[PET-OMat-S (machine-learned potential)] Sc2GaN3 (space group P-3m1): elastic constant C44 = 72.55 GPa, Poisson's ratio (Hill average) = 0.302, longitudinal speed of sound in a polycrystal = 7.888 km/s, transverse speed of sound in a polycrystal = 4.198 km/s, elastic Debye temperature = 628.7 K
[Stillinger-Weber (force field)] tetragonal Cd2ZnTe3 (space group I-4m2): elastic constant C44 = 21.75 GPa, Poisson's ratio (Hill average) = 0.312, longitudinal speed of sound in a polycrystal = 3.525 km/s, transverse speed of sound in a polycrystal = 1.844 km/s, elastic Debye temperature = 193.5 K
[PBE+D3(BJ)] rhombohedral Cd2BiCl (space group R3m): elastic constant C44 = 2.60 GPa
[SevenNet-l3i5 (machine-learned potential)] NbTiC (space group P3m1): elastic constant C44 = 50.63 GPa, Poisson's ratio (Hill average) = 0.275, longitudinal speed of sound in a polycrystal = 6.046 km/s, transverse speed of sound in a polycrystal = 3.366 km/s, elastic Debye temperature = 465.2 K